DFT results

| compound | case | theory | remark | ¹⁷⁷Hf isotropic hyperfine parameter a$_{iso}$ [MHz] | ¹⁷⁷Hf dipolar HFC A$_{dip}$ (A∥ = A$_{iso}$ + 2A_dip) [MHz] |
|---|---|---|---|---|---|
| monoclinic hafnium dioxide | sulfur–vacancy defect pair ($\mathrm{S_{O}}$–$\mathrm{v_{Hf}}$), charge -1, spin 1/2, on the O site with 3 Hf at a mean 2.08 Å, about C1 symmetry, nucleus: Hf with 7 O at 1.98 to 2.24 Å, 3.82 Å from the atom with the most spin | HSE06 | this charge is never the stable one; the isotropic part lacks core polarization | -1.93 | 0.77 |